formula  case  functional  remark  result
reaction Ru(C2H5)Cp(CO)2* → RuCp(CO)2* + C2H5* on Ru(0001) precovered with 7.5 NH per nm²  surface cell area 1.59 nm²  rev-vdW-DF2  this method missed its lab check on clean surfaces' barriers  activation energy (E$_a$) relative to the adsorbed reactant state 0.91 eV; transition-state energy relative to the gas-phase reactant -0.92 eV; change in apparent activation energy relative to the clean surface, both measured from the gas phase 1.45 eV
the reaction C6H6* → CHCHCHCHCHCH* on Mo(110)  -  optB88-vdW//rev-vdW-DF2  the same calculation in rev-vdW-DF2 missed its lab check  activation energy (E$_a$) relative to the adsorbed reactant state 1.07 eV; transition-state energy relative to the gas-phase reactant -1.26 eV